Computed values

At the r2SCAN shifted to the HSE06 gap level, Cu2HgSiSe2S2 (Fmm2) shows a long-wavelength refractive index of 2.86, a high-frequency relative permittivity of 8.15, a n(589 nm) of 3.13, a long-wavelength Δn of 0.187, a birefringence value (Δn) at λ = 589 nm of 0.258 and a direct absorption edge (α = 1 μm⁻¹) of 1.37 eV. According to r2SCAN shifted to the HSE06 gap, BiMg2InO6 (R3, rhombohedral) has a long-wavelength refractive index of 2.08, a high-frequency relative permittivity of 4.31, a n(589 nm) of 2.19, a long-wavelength Δn of 0.051, a birefringence value (Δn) at λ = 589 nm of 0.054 and a direct absorption edge (α = 1 μm⁻¹) of 2.74 eV. According to r2SCAN shifted to the HSE06 gap, Zn2ScSbO6 (R3, rhombohedral) has a long-wavelength refractive index of 1.96, a high-frequency relative permittivity of 3.85, a n(589 nm) of 2.00, a long-wavelength Δn of 0.029, a birefringence value (Δn) at λ = 589 nm of 0.030 and a νd of 40. According to r2SCAN+rVV10 shifted to the HSE06 gap, C20H15N2OP (P-1, triclinic) has a long-wavelength refractive index of 1.80, a high-frequency relative permittivity of 3.24, a n(589 nm) of 1.85, a long-wavelength Δn of 0.196, a birefringence value (Δn) at λ = 589 nm of 0.232 and a νd of 20. At the r2SCAN+U+rVV10 shifted to the HSE06 gap level, NiNpCl6 (P-31m, trigonal) shows a long-wavelength refractive index of 1.84, a high-frequency relative permittivity of 3.37, a n(589 nm) of 1.88, a long-wavelength Δn of 0.137, a birefringence value (Δn) at λ = 589 nm of 0.154 and a νd of 29. According to r2SCAN+U shifted to the HSE06 gap, YVO3 (Imma, orthorhombic) has a long-wavelength refractive index of 2.21, a high-frequency relative permittivity of 4.86, a n(589 nm) of 2.35, a long-wavelength Δn of 0.247, a birefringence value (Δn) at λ = 589 nm of 0.401 and a direct absorption edge (α = 1 μm⁻¹) of 2.74 eV. At the r2SCAN shifted to the HSE06 gap level, Ac2MgZrO6 (P21/c, monoclinic) shows a long-wavelength refractive index of 2.01, a high-frequency relative permittivity of 4.05, a n(589 nm) of 2.05, a long-wavelength Δn of 0.019, a birefringence value (Δn) at λ = 589 nm of 0.021 and a νd of 46. At the r2SCAN+rVV10 shifted to the HSE06 gap level, C22H18F4I2N2S2 (P-1) shows a long-wavelength refractive index of 1.85, a high-frequency relative permittivity of 3.44, a n(589 nm) of 1.92, a long-wavelength Δn of 0.320, a birefringence value (Δn) at λ = 589 nm of 0.359 and a νd of 18.